Computed values

When Nd-doped monoclinic Hf0.5Zr0.5O2 (P21/c) with Nd on 12.5% of cation sites and charge-compensating vacancies on 3.12% of O sites (stress-free, Hf14Zr14Nd4O62 SQS supercell, one configuration) is calculated with DFT (r2SCAN) (remark: not checked against measurements), the mean optical permittivity is 4.61.

When a Hf atom (bonded to 6 O at 1.97 to 2.73 Å; 2.1 Å from the defect's centre; 4.8 Å into the amorphous HfO2 from the interface) at an O vacancy (charge +1; spin moment 1 μB; 5.5 Å into the amorphous HfO2 from the interface) in a stack of a-HfO2-coated a-SiO2 is calculated with PBEsol ΔSCF on HSE06 geometries (remark: atoms' shifts narrowly missed their lab check; one small model of the interface; the mean of any spin-split line; the frozen core made Hf's shifts 21% too large in test molecules), the core-level Hf 4f binding-energy shift (relative to the mean line inside the amorphous HfO2 without the defect) is -0.47 eV.

When a surface Ru atom (bonded to 9 Ru, and to C of the adsorbate; level with the adsorbate-free surface's top heavy atom; one of 3 alike) beside reacted AlHMe2 (split into CH4Al (on Ru) and CH3 (on Ru)) on bare Ru(0001) (coverage 0.99 per nm²) is calculated with PBEsol ΔSCF on r2SCAN+rVV10 geometries (remark: its lab check passed, but had no case like this; other products may be lower), the core-level Ru 3d5/2 binding energy (from the Fermi level, calibrated to one measured line) is 279.81 eV and the core-level Ru 3d5/2 binding-energy shift (relative to the substrate's own line) is -0.18 eV.

We ran rev-vdW-DF2 on r2SCAN+rVV10 geometries on the reaction Si-O + H2O → Si-OH + H-O of one molecule with one Si-O bond in amorphous SiOCN containing 11 atomic percent hydrogen (modeled as Si40O40N18C10H14) (single representative site, bond length 1.66 Å, bond angle 120° at the leaving O, nearest neighbors 2 O, 1 N and 1 C for the attacked Si and 2 Si for the leaving O) (remark: barely checked against measurements; the glass is a bond-switching model; probably about 0.2 eV too low, to judge by coupled cluster on molecules; the attacked bond doesn't fully break) and found that its transition-state energy (relative to the free gas and the empty glass) is 1.47 eV and its activation barrier (from the molecule's lowest state beside the bond) is 1.85 eV.

We ran scalar-relativistic Hartree-Fock on a pair of neutral He and As atoms in vacuum (zero of energy at infinitely separated atoms, lowest electronic state obtained) (remark: not checked against measurements) and found that its interaction energy (0.7 Å apart) is 58.47 eV, its interaction energy (0.8 Å apart) is 35.75 eV, its interaction energy (0.9 Å apart) is 22.37 eV, its interaction energy (1 Å apart) is 14.48 eV, its interaction energy (1.1 Å apart) is 9.791 eV and its interaction energy (1.2 Å apart) is 6.992 eV.

We ran LC-ωPBE-D3(BJ)/SMD//B3LYP-D4 on the aqueous cleavage of the Si-O bond of Si(OH)F2-OH by OH⁻ (3 additional explicit water molecules, 1 M etchant, associative mechanism) (remark: this method missed its lab check; the change with temperature is unreliable) and found that its log10 of the Eyring rate per bond in s⁻¹ (80 °C, 1 mol/L of etchant) is 1.9.

We ran harmonic transition-state theory on optB88-vdW//rev-vdW-DF2 on the reaction NH* → H* + N* on Rh(111) precovered with 4.0 C per nm² (1.01 nm² cell) (remark: the same calculation in rev-vdW-DF2 missed its lab check on clean surfaces' barriers; the layer rearranges into a higher form than its reference, and a lower one may exist) and found that its log10 of the forward rate constant in s⁻¹ (200 °C) is 1.4, its log10 of the forward rate constant in s⁻¹ (300 °C) is 3.5 and its log10 of the forward rate constant in s⁻¹ (400 °C) is 5.0.

When an O vacancy near the interface of Hf0.5Zr0.5O2/SiO2 on Si(001) (0.4 Å into the amorphous SiO2 from interface 3, the second interface of SiO2 with Hf0.5Zr0.5O2, at a site bonded to 1 Hf + 1 Si + 1 Zr) is calculated with hybrid DFT (HSE06) (remark: one site in one model; shallow levels aren't counted), the stable charge across the gap of Si is 0.00 e.

We ran r2SCAN ΔSCF on r2SCAN+rVV10 geometries on a surface Si atom (bonded to 4 O, and to N of the adsorbate; 1.4 Å below the adsorbate-free surface's top heavy atom) beside intact adsorbed SiMe3(NEt2) on dried amorphous SiO2, with strained, exposed Si and 1.4 free OH per nm² (coverage 0.69 per nm²) (remark: its lab check passed, but had no case like this; one small patch, and a learned potential made the glass; the surface is metastable, as it has a lower form) and found that its core-level Si 2p3/2 binding energy (from the vacuum level of the adsorbate-free surface, calibrated to one measured line) is 109.11 eV, its core-level Si 2p3/2 binding-energy shift (relative to the substrate's own line) is 0.30 eV, its initial-state part of the Si 2p3/2 shift (relative to the substrate's own line) is 0.77 eV and its final-state (screening) part of the Si 2p3/2 shift (relative to the substrate's own line) is -0.47 eV.

We ran B3LYP-D4/C-PCM with no outer waters on [VOF4(OH)]2− in water (octahedral, spin multiplicity 1) and found that its O-H bond length of the most positive H is 0.973 Å, its zero-point energy is 63.3 kJ/mol and its coordination number of V is 6.

We ran DFT (r2SCAN) on a Ga atom (with a share of the trapped electrons; neighbours O at 1.86, 1.86 and 1.88 Å; nearest metal Zn at 2.45 Å; 1.96 Å from the defect) at an O vacancy (charge 0; the missing O was bonded to 1 In, 1 Ga and 1 Zn; nearest metals Zn at 1.3 Å, Ga at 2.0 Å, In at 2.4 Å, Ga at 3.2 Å and Ga at 3.5 Å) in a-InGaZnO4 cooled at a rate of 270 × 10¹² K/s (remark: a learned potential made the glass) and found that its gain of s electrons in the atom's sphere (relative to the same atom without the defect) is 0.07.

We ran LC-ωPBE-D3(BJ)/SMD//B3LYP-D4 on the aqueous etch step in which acid hydrolysis with H3O⁺ breaks the Si-N bond of Si(OH)2-NH in silicon nitride modeled as the ring cluster Si(OH)2NH(SiH2NH)3 (3 additional explicit water molecules, 1 M etchant, associative mechanism) (remark: this method missed its lab check) and found that its Gibbs energy of the reactant complex relative to the separated reactants (25 °C) is 21.0 kJ/mol, its Gibbs energy of the first transition state relative to the separated reactants (Si-O forms, 25 °C) is 41.9 kJ/mol, its Gibbs energy of the first intermediate relative to the separated reactants (adduct, 25 °C) is 35.7 kJ/mol, its Gibbs energy of the second intermediate relative to the separated reactants (adduct, 25 °C) is 39.5 kJ/mol and its Gibbs energy of the product complex relative to the separated reactants (25 °C) is -26.8 kJ/mol.

We ran DFT (r2SCAN) on a zinc substitutional on tantalum (ZnTa) in B-Ta2O5 and found that its unpaired electrons (charge +2) is 1, its unpaired electrons (charge +1) is 0.0, its unpaired electrons (charge -3) is 0.0 and its local moment on the Zn atom (charge +2, in its PAW sphere) is 0.01 μB.

We ran PW6B95-D3(BJ)//ωB97X-D3(BJ) on the gas-phase oxygen transfer MoOCl4 + CO → MoCl4 + CO2 (remark: the same calculation in ωB97M-V missed its lab check on activation energies; a far lower saddle may exist) and found that its activation enthalpy at 298 K (from separated reactants, singlet path) is 143.2 kJ/mol.

When the gas-phase ion-pair formation e⁻ + ZrCl3(NHtBu) → ZrCl2(NHtBu)⁺ (rearranged) + Cl⁻ + e⁻ is calculated with r2SCAN-D4//ωB97X-D3(BJ) (remark: not checked against measurements), the thermochemical threshold energy at 0 K is 8.01 eV.

We ran one-shot HSE06 on r2SCAN+rVV10 orbitals and geometries on a free-standing (001) film of 6 cation layers cut from θ (C2/m) Al2O3 (indexed on a 11.8 × 2.9 × 5.6 Å cell, 2×1 cell, with 2 HF taken up on each face per 34 Å² cell) (remark: this method missed its lab check; sensitive to the arrangement of H; the k-mesh can miss a band edge) and found that its ionisation energy (from the bulk band edge, mean of both faces) is 9.07 eV.

We ran rev-vdW-DF2 on r2SCAN+rVV10 geometries on the reaction Si-H + HF → Si-F + H2 of one molecule with one Si-H bond in a-SiN:H ([H] = 20 at.%, cell composition Si44N62H26) (minimum over the sampled bonds of this type) (remark: the same calculation in r2SCAN+rVV10 missed its lab check on reaction energies; the glass is a bond-switching model) and found that its reaction energy (from the free gas and the empty glass, with the by-product removed to the gas, negative if favourable) is -1.56 eV.

We ran scalar-relativistic Hartree-Fock on a pair of neutral Ar and Y atoms in vacuum (lowest electronic state found, head-on collision, vs. center-of-mass energy) (remark: not checked against measurements) and found that its distance of closest approach (at 1 eV) is 2.537 Å, its distance of closest approach (at 3 eV) is 2.141 Å, its distance of closest approach (at 10 eV) is 1.780 Å, its distance of closest approach (at 30 eV) is 1.450 Å, its distance of closest approach (at 100 eV) is 1.093 Å and its distance of closest approach (at 300 eV) is 0.814 Å.

We ran HSE06-D3(BJ)//r2SCAN+rVV10 on the etch step *OH + *OH → *O + H2O(g) (H2O forming from OH and a neighbouring OH; once the site has reacted with 2 HCl) on bare tetragonal SrTiO3(001), SrO-ended (1.21 nm² cell) (remark: not checked against measurements; the initial surface may have a lower form; the product is barely a minimum) and found that its reaction energy (to the adsorbed products, before desorption) is 0.49 eV.

We ran B2GP-PLYP-D3(BJ)//ωB97X-D3(BJ) on gaseous TaFCl2 (name: dichlorofluorotantalum) (remark: not checked against measurements) and found that its anion vertical detachment energy is 1.46 eV.

We ran ωB97M-V/SMD//B3LYP-D4 on the aqueous cleavage of the Si-N bond of Si(NH2)2F-NHSiH3 (a cluster model of silicon nitride) by acetic acid (3 additional explicit water molecules, 1 M etchant, associative mechanism) (remark: this method missed its lab check) and found that its Gibbs energy of the fourth transition state relative to the separated reactants (Si-O forms, 25 °C) is -13.9 kJ/mol, its Gibbs energy of the fourth intermediate relative to the separated reactants (adduct, 25 °C) is -42.1 kJ/mol, its Gibbs energy of the fifth intermediate relative to the separated reactants (adduct, 25 °C) is -5.9 kJ/mol, its Gibbs energy of the sixth transition state relative to the separated reactants (H transfer, 25 °C) is -1.8 kJ/mol, its Gibbs energy of the sixth intermediate relative to the separated reactants (adduct, 25 °C) is -11.0 kJ/mol and its Gibbs energy of the seventh transition state relative to the separated reactants (Si-N breaks, 25 °C) is 3.5 kJ/mol.

We ran r2SCAN+rVV10 on (dimethylamino)trimethylsilane adsorbed on β-Si3N4(0001) surface terminated with 6.0 Si-H and 6.0 NH groups per nm² (1.50 nm² supercell) and found that its shortest distance from the molecule's H to the surface's H is 2.09 Å and its net Bader charge of the adsorbed molecule is 0.00 e.

We ran DFT (r2SCAN) on LiTaO3 [R3c] (LiNbO3-type structure, in shear on (0001) along [-1100], other stresses relaxed) and found that its strain normal to the plane (at 1.4% shear strain) is 0.0 %, its strain normal to the plane (at 3.5% shear strain) is 0.1 %, its strain normal to the plane (at 7% shear strain) is 0.3 %, its strain normal to the plane (at 10.5% shear strain) is 0.9 % and its strain normal to the plane (at 14% shear strain) is 1.6 %.

When Ni3Mg2Si Laves phase (monocrystalline with (10-10) top facet, current flow in the plane of that facet and normal to [-12-10], zero surface specularity) is calculated with r2SCAN + a Boltzmann size-effect model (remark: not checked against measurements; its bulk resistivity comes from a calculation that missed its lab check), the thin-film resistivity at 295 K (5 nm thick) is 14.6 μΩ cm, the thin-film resistivity at 295 K (10 nm thick) is 10.6 μΩ cm and the thin-film resistivity at 295 K (20 nm thick) is 8.61 μΩ cm.

When interstitial Ta in ferroelectric LiNbO3 [R3c] is calculated with DD-RSH-CAM (remark: a lower state may be missing; spin-orbit coupling matters here, and is left out; less sure for a partly filled d or f shell; the guest may have taken a host atom's site; this method missed its lab check), the transition level above valence band (+4/+3) is 5.14 eV and the transition level below conduction band (+4/+3) is 1.15 eV.

When the recoil ejection of SiF3 from the surface of surface formed when 16.9 F atoms per nm² are added to clean Si(100) with p(2×2) dimer buckling (SiF3 group with 1 Si–Si back-bond and its Si at 0.67 Å below the outermost atom, launched as a whole with 4.183 eV along the outward normal, 1.18 nm² surface cell, T = 0 K, single trajectory) is calculated with r2SCAN molecular dynamics, the largest displacement in the slab (as the SiF3 comes clear) is 0.48 Å.

When a hydrogen substitutional on oxygen (HO) in m-HfO2 (O site with CN = 3, q = +1, defect conc. 1E20/cm3, excl. free-carrier scattering, direction-averaged) is calculated with HSE06 (partly with r2SCAN force constants) + T-matrix and Boltzmann transport (remark: the same calculation in r2SCAN missed its lab check on dopants that give free carriers; the defect's scattering is probably a little low; the host's anharmonic force constants fit less well than usual), the lattice thermal conductivity at 300 K (with only the defect's force-constant change) is 12.0 W/(m K).

We ran LAK on r2SCAN geometries on an H atom (of a hydroxyl; nearest O at 1.003 and 1.73 Å; its O has Zn at 2.03 Å (which has 4 O), Zn at 2.05 Å (4 O), Zn at 2.10 Å (4 O)) at interstitial H (charge -1; as a hydroxyl; nearest metals Zn at 2.5 Å, Zn at 2.5 Å, Zn at 2.5 Å, Zn at 2.6 Å and Zn at 3.1 Å) in a-In–Ga–Zn–O with cation ratio In:Ga:Zn = 1:1:4 (remark: such values missed their lab check, which had only other elements; a learned potential made the glass; metals trap two of the electrons, and in HSE06 such forms are almost never as stable as charge +1) and found that its quadrupole coupling C_Q of ²H is 0.185 MHz and its field-gradient asymmetry η is 0.03.

We ran r2SCAN+rVV10 on the reaction HfCl4 → HfCl4* (between the inhibitors) at a full inhibitor layer of diethyl disulfide (bound by Et2S2 → 2 C2H5S*; 2.7 per nm²), less one molecule per cell, on bare W(110) (1.48 nm² cell) (remark: not checked against measurements; the inhibitors move aside, over an unknown barrier; the top may be a constrained point on the way into the layer) and found that its transition-state energy (relative to the separated reactants) is -0.66 eV.

We ran DFT (r2SCAN) on cleavage along the (001) plane of MgF2 [P42/mnm] (rutile-type, interlayer spacing 1.52 Å at the cleavage plane, Mg and F in the top layer of each surface) and found that its rigid separation energy (at a rigid opening of 1.05 Å) is 1.805 J/m², its rigid separation energy (at a rigid opening of 1.4 Å) is 2.233 J/m², its rigid separation energy (at a rigid opening of 1.9 Å) is 2.596 J/m², its rigid separation energy (at a rigid opening of 2.6 Å) is 2.827 J/m², its rigid separation energy (at a rigid opening of 3.6 Å) is 2.931 J/m² and its rigid separation energy (rigidly separated, far apart) is 2.968 J/m².

When the oxygen vacancy adjacent to interstitial hydrogen (V(O)–H(i)) in baddeleyite (ZrO2) (charge 0, at a 3-fold site of O, C1 symmetry, local vibrational mode: the highest of 2) is calculated with HSE06 at r2SCAN's lattice (remark: the H fills the vacancy), the harmonic wavenumber is 1386 cm-1.

We ran r2SCAN-D4/SMD//B3LYP-D4 on Si–Si bond rupture in aqueous medium with HF as the etching species (silicon represented by the cluster Si(SiH3)2(OH)–SiH3) (4 additional explicit water molecules, 1 M etchant, associative mechanism) (remark: this method missed its lab check) and found that its Gibbs energy of the reactant complex relative to the separated reactants (25 °C) is 18.5 kJ/mol, its Gibbs energy of the first transition state relative to the separated reactants (Si-F forms, 25 °C) is 65.5 kJ/mol, its Gibbs energy of the first intermediate relative to the separated reactants (adduct, 25 °C) is 57.1 kJ/mol, its Gibbs energy of the second transition state relative to the separated reactants (Si-Si breaks, 25 °C) is 90.7 kJ/mol, its Gibbs energy of the second intermediate relative to the separated reactants (with the bond broken and a new group on the center, 25 °C) is 74.6 kJ/mol and its Gibbs energy of the third transition state relative to the separated reactants (H transfer, 25 °C) is 68.9 kJ/mol.